| formula | case | theory | remark | bond length C-H [Å] | bond length C-C [Å] | bond length C-Ru [Å] | height above the adsorbate-free surface's top heavy atom [Å] |
|---|---|---|---|---|---|---|---|
| bare Ru(0001) | C atom (bonded to 2 H, C and Ru) of intact adsorbed RuCpEt(CO)2, coverage 0.99 per nm² | r2SCAN+rVV10 | at best metastable, as a reacted form is lower | 1.09 | 1.51 | 2.23 | 3.5 |